Computed values

When the Ga(Mg)-V(Mg) complex in MgO (in the lowest form on its migration path) is calculated with DFT-r2SCAN (remark: a rival form or path lies close; not checked against measurements), the relaxation volume (charge -1, Fermi level at the valence band top) is 1.4 Å³ and the relaxation volume (charge -1, Fermi level at the conduction band bottom) is -8.4 Å³.
When interstitial F in ZrSi2 (space group Cmcm) is calculated with DFT-r2SCAN (remark: a host atom left its site as it relaxed), the relaxation volume (216-site supercell) is 15.1 Å³, the distance from the defect atom to the nearest Si atom is 1.71 Å and the Bader charge of the F defect atom is -0.97 e.
When H(i) migration in V2AlC (space group P63/mmc, No. 194) (at the highest saddle for diffusion in three dimensions, H next to 1 C) is calculated with DFT-r2SCAN (remark: rough, from a coarse k-mesh), the relaxation volume is 2.8 Å³.
When N trapped at a vacancy of Ti in TiSi (space group Pnma, No. 62) (N next to 2 Si and 3 Ti) is calculated with DFT-r2SCAN (remark: rough, from a coarse k-mesh), the relaxation volume is -1.7 Å³.
When interstitial C next to interstitial O in 4H-SiC (space group P63mc) (in its lowest form at each charge) is calculated with DD-r²SCAN (remark: not checked against measurements), the relaxation volume (charge +2, Fermi level at the valence band top) is 17.8 Å³, the relaxation volume (charge +2, Fermi level at the conduction band bottom) is 18.8 Å³, the slope of the formation energy with tensile biaxial strain in the (001) plane (charge +2, Fermi level at the valence band top) is -324 meV/%, the slope of the formation energy with tensile strain under uniaxial stress along [100] (charge +2, Fermi level at the valence band top, minimum over orientations) is -170 meV/% and the slope of the formation energy with tensile strain under uniaxial stress along [100] (charge +2, Fermi level at the valence band top, maximum over orientations) is -48 meV/%.
When Rh(Ga) in GaN (in its lowest form at each charge) is calculated with DD-r²SCAN (remark: not checked against measurements), the relaxation volume (charge +1, Fermi level at the valence band top) is 3.2 Å³, the relaxation volume (charge +1, Fermi level at the conduction band bottom) is 9.3 Å³, the slope of the formation energy with tensile biaxial strain in the (001) plane (charge +1, Fermi level at the valence band top) is -143 meV/%, the slope of the formation energy with tensile strain under uniaxial stress along [100] (charge +1, Fermi level at the valence band top, minimum over orientations) is -93 meV/% and the slope of the formation energy with tensile strain under uniaxial stress along [100] (charge +1, Fermi level at the valence band top, maximum over orientations) is -26 meV/%.
We ran DFT-r2SCAN on Sn(In) in bixbyite In2O3 (space group Ia-3, No. 206) (in its lowest form at each charge) (remark: not checked against measurements) and found that its relaxation volume (charge +1, Fermi level at the valence band top) is -1.7 Å³, its relaxation volume (charge +1, Fermi level at the conduction band bottom) is 3.7 Å³, its slope of the formation energy with tensile biaxial strain in the (001) plane (charge +1, Fermi level at the valence band top) is 18 meV/%, its slope of the formation energy with tensile strain under uniaxial stress along [110] (charge +1, Fermi level at the valence band top, minimum over orientations) is -2 meV/% and its slope of the formation energy with tensile strain under uniaxial stress along [110] (charge +1, Fermi level at the valence band top, maximum over orientations) is 14 meV/%.
We ran DFT-r2SCAN on the Zn(Si)-Cu(i) complex in Si (in its lowest form at each charge) and found that its relaxation volume (charge 0) is 6.6 Å³, its slope of the formation energy with tensile biaxial strain in the (001) plane (charge 0, minimum over orientations) is -76 meV/%, its slope of the formation energy with tensile biaxial strain in the (001) plane (charge 0, maximum over orientations) is -38 meV/%, its slope of the formation energy with tensile strain under uniaxial stress along [110] (charge 0, minimum over orientations) is -52 meV/% and its slope of the formation energy with tensile strain under uniaxial stress along [110] (charge 0, maximum over orientations) is 16 meV/%.
We ran DD-r²SCAN on the Cl(O)-H(i) complex in m-ZrO2 (in its lowest form at each charge) (remark: not checked against measurements) and found that its relaxation volume (charge 0) is 5.1 Å³, its slope of the formation energy with tensile biaxial strain in the (001) plane (charge 0) is -200 meV/% and its slope of the formation energy with tensile strain under uniaxial stress along [100] (charge 0) is -25 meV/%.
When Ga(Si) in CoSi2 (space group Fm-3m, No. 225) is calculated with DFT-r2SCAN, the relaxation volume (192-site supercell) is 3.5 Å³, the distance from the defect atom to the nearest Co atom is 2.37 Å and the Bader charge of the Ga defect atom is 0.49 e.
We ran DFT-HSE06 on the Al(Hf)-N(O) complex in ordered Hf0.5Zr0.5O2 (space group Pc, No. 7) (an ordered alloy, in its lowest form at each charge) (remark: not checked against measurements) and found that its relaxation volume (charge +1, Fermi level at the valence band top) is 1.7 Å³ and its relaxation volume (charge +1, Fermi level at the conduction band bottom) is 3.5 Å³.
When the C(O)-C(O) complex in monoclinic HfO2 (in its lowest form at each charge) is calculated with DFT-HSE06 (remark: not checked against measurements), the relaxation volume (charge 0) is 8.0 Å³, the slope of the formation energy with tensile biaxial strain in the (001) plane (charge 0) is -44 meV/% and the slope of the formation energy with tensile strain under uniaxial stress along [100] (charge 0) is 23 meV/%.
We ran DFT-r2SCAN on B(i) in AlN (in the lowest form on its migration path) (remark: not checked against measurements) and found that its relaxation volume (charge +3, Fermi level at the valence band top) is 9.1 Å³ and its relaxation volume (charge +3, Fermi level at the conduction band bottom) is 29.4 Å³.
When Sn(Y) in bixbyite Y2O3 (in its lowest form at each charge) is calculated with DFT-HSE06 (remark: not checked against measurements), the relaxation volume (charge -1, Fermi level at the valence band top) is 7.9 Å³, the relaxation volume (charge -1, Fermi level at the conduction band bottom) is 3.3 Å³, the slope of the formation energy with tensile biaxial strain in the (001) plane (charge -1, Fermi level at the valence band top) is -75 meV/%, the slope of the formation energy with tensile strain under uniaxial stress along [110] (charge -1, Fermi level at the valence band top, minimum over orientations) is -34 meV/% and the slope of the formation energy with tensile strain under uniaxial stress along [110] (charge -1, Fermi level at the valence band top, maximum over orientations) is -27 meV/%.
When N on O's site next to interstitial Cu in alpha-Al2O3 (space group R-3c) (in its lowest form at each charge) is calculated with DFT-r2SCAN (remark: not checked against measurements), the relaxation volume (charge +2, Fermi level at the valence band top) is 13.4 Å³ and the relaxation volume (charge +2, Fermi level at the conduction band bottom) is 29.3 Å³.
We ran DFT-PBEsol on Nb(Cu) in Cu (remark: this method missed its lab check) and found that its relaxation volume is 7.7 Å³, its slope of the formation energy with tensile biaxial strain in the (111) plane is -104 meV/% and its slope of the formation energy with tensile strain under uniaxial stress along [100] is -14 meV/%.
When Pb(Si) in β-Si3N4 (in its lowest form at each charge) is calculated with DFT-r2SCAN (remark: not checked against measurements), the relaxation volume (charge 0) is 15.0 Å³, the slope of the formation energy with tensile biaxial strain in the (001) plane (charge 0) is -355 meV/%, the slope of the formation energy with tensile strain under uniaxial stress along [100] (charge 0, minimum over orientations) is -127 meV/% and the slope of the formation energy with tensile strain under uniaxial stress along [100] (charge 0, maximum over orientations) is -73 meV/%.
We ran DFT-r2SCAN on interstitial H in C (space group Fd-3m) (in the lowest form on its migration path) (remark: this method missed its lab check) and found that its relaxation volume (charge +1, Fermi level at the valence band top) is 4.1 Å³ and its relaxation volume (charge +1, Fermi level at the conduction band bottom) is 4.9 Å³.
We ran r²SCAN (VASP) on Al on In's site at the intrinsic stacking fault on (111) in InP (space group F-43m) (charge 0) and found that its relaxation volume (far from the fault) is -13.6 Å³.
We ran DFT-r2SCAN on P on Si's site next to a vacancy of O in α-quartz SiO2 (space group P3221) (in its lowest form at each charge) (remark: depends on the cell's size; not checked against measurements) and found that its relaxation volume (charge -1, Fermi level at the valence band top) is -0.3 Å³, its relaxation volume (charge -1, Fermi level at the conduction band bottom) is -15.2 Å³, its slope of the formation energy with tensile biaxial strain in the (001) plane (charge -1, Fermi level at the valence band top) is -86 meV/%, its slope of the formation energy with tensile strain under uniaxial stress along [100] (charge -1, Fermi level at the valence band top, minimum over orientations) is -64 meV/% and its slope of the formation energy with tensile strain under uniaxial stress along [100] (charge -1, Fermi level at the valence band top, maximum over orientations) is -3 meV/%.
We ran DFT-r2SCAN on Fe on Ni's site in MnP-type NiSi (space group Pnma) (remark: not checked against measurements) and found that its relaxation volume is -0.4 Å³, its slope of the formation energy with tensile biaxial strain in the (001) plane is 61 meV/% and its slope of the formation energy with tensile strain under uniaxial stress along [100] is 2 meV/%.
When Ge(Ru) in Ru is calculated with RPBE (remark: the same calculation in PBEsol missed its lab check), the relaxation volume is 1.1 Å³, the slope of the formation energy with tensile biaxial strain in the (001) plane is -5 meV/% and the slope of the formation energy with tensile strain under uniaxial stress along [100] is -2 meV/%.
When Zr(Ni) in CsCl-type NiAl is calculated with DFT-PBEsol (remark: not checked against measurements), the relaxation volume is 16.3 Å³, the slope of the formation energy with tensile biaxial strain in the (001) plane is -122 meV/% and the slope of the formation energy with tensile strain under uniaxial stress along [100] is -37 meV/%.
We ran DFT-r2SCAN on off-center N on Al's site in RhAl (space group Pm-3m, No. 221) and found that its relaxation volume (216-site supercell) is 0.9 Å³, its distance from the defect atom to the nearest Al atom is 1.81 Å, its displacement of the N defect atom from the center of its site is 1.44 Å and its Bader charge of the N defect atom is -1.38 e.